Computed values

Calculations on the band of the C-C stretch of CH bonded to two C (the higher in wavenumber of 2 such; one mode per cell) at the reacting site after the step O-H* + Hf(MeCp)2Me(OMe) → O-Hf(MeCp)2(OMe)* + CH4 on OH-terminated α-Al₂O₃(0001) with 15.3 bridging OH nm⁻² (lateral cell size 1.4 nm²) with rev-vdW-DF2 (remark: such values missed their lab check in r2SCAN+rVV10; the product may have lower forms) yield a wave number (harmonic) of 1510 cm⁻¹.
With r2SCAN+rVV10, we obtain for the band of the bend of OH bonded to Si (the 2nd highest in wavenumber of 3 such; one mode per cell) at the reacting site after the step O-H* + Mo(NtBu)2(NMe2)2 → O-Mo(NtBu)2(NMe2)* + HNMe2 on α-cristobalite SiO2(101) with 4.9 single silanols per nm² (1.6 nm² cell) (remark: such values missed their lab check in r2SCAN+rVV10; the product may have lower forms) a wave number (harmonic) of 1011 cm⁻¹ and a vibrational wavenumber in the harmonic approximation with hydrogen exchanged for deuterium of 777 cm⁻¹.
Calculations on the (B_{Si} + Cᵢ) complex in 4H-SiC (4H polytype, charge -1, Cs symmetry, local vibrational mode: the 3rd highest of 3, mostly of atoms other than the defect's C and B, in a phonon gap) with RPBE at r2SCAN's lattice (remark: its lab check passed, but had no case like this) yield a wave number within the harmonic approximation of 699 cm⁻¹.
Calculations on the band of the antisymmetric stretch of H bonded to B and Si (mixed with the symmetric stretch of H bonded to B and Si; one mode per cell) at the reacting site after the step B2H6(g) → BH3* + BH3(g) (at the two atoms of one dimer (bare Si and bare Si)) on otherwise hydrogen-saturated 2×1 silicon (001) surface (lateral cell size 2.4 nm²) with rev-vdW-DF2 (remark: the product may have lower forms) yield a wave number (harmonic) of 1231 cm⁻¹.
With r2SCAN+rVV10, we obtain for a gain peak (mostly the O-C stretch of CH3 bonded to O) in the infrared difference spectrum (after less before, reacting groups only, field normal to the surface, 20 cm-1 line width) of the step N-H* + Hf(OMe)4 → N-Hf(OMe)3* + MeOH on β-Si₃N₄(0001) with NH₂ and NH coverages of 6.0 and 6.0 nm⁻² (lateral cell size 1.5 nm²) (remark: such values missed their lab check in r2SCAN+rVV10; the product may have lower forms) a wave number (harmonic) of 1141 cm⁻¹.
Calculations on the band of the bend of OH bonded to two Hf (the lower in wavenumber of 2 such; one mode per cell) at the reacting site before the step Mo(CO)6 → Mo(CO)5* + CO on hydroxylated (1̄11)-oriented monoclinic HfO₂ surface with 2.3 × 10¹⁴ terminal and 2.3 × 10¹⁴ bridging OH per cm² (lateral cell size 1.3 nm²) with rev-vdW-DF2 (remark: such values missed their lab check in r2SCAN+rVV10) yield a wave number (harmonic) of 946 cm⁻¹.
With rev-vdW-DF2, we obtain for the band of the torsion of OH bonded to Ge (the higher in wavenumber of 2 such; one mode per cell) at the reacting site after the step O-H* + Hf(NEtMe)4 → O-Hf(NEtMe)3* + HNEtMe on (OH + H)/Ge(100)-(2×1) with one pair on every dimer and all pairs oriented alike along the row (lateral cell size 1.3 nm²) (remark: the product may have lower forms) a wave number (harmonic) of 748 cm⁻¹.
With DFT-PBEsol, we obtain for the band of the O-H stretch of hydrogen-bonded OH bonded to Ga and In (one mode per cell) on amorphous InGaZnO₄ slab bearing 6.9 OH per square nanometer of surface (lateral cell size 1.2 nm²) (remark: such values missed their lab check in r2SCAN+rVV10; one small patch, and a learned potential made the glass) a wave number (harmonic) of 3112 cm⁻¹.
Calculations on N on O's site in bixbyite In2O3 (space group Ia-3) (charge 0, C1 symmetry, local vibrational mode: the only one, mainly a stretch of In-N) with HSE06 at r2SCAN's lattice (remark: its lab check passed, but had no case like this; may lie within the host's longitudinal optical band) yield a wave number within the harmonic approximation of 646 cm⁻¹.
With DFT (r2SCAN), we obtain for the (Hᵢ + Hᵢ) complex in monoclinic HfZrO₄ (space group Pc) (polar orthorhombic phase, Hf and Zr in alternate (001) planes, charge 0, C1 symmetry, local vibrational mode: the 4th highest of 4, mainly a rattling of the whole H2 molecule) a wave number within the harmonic approximation of 950 cm⁻¹.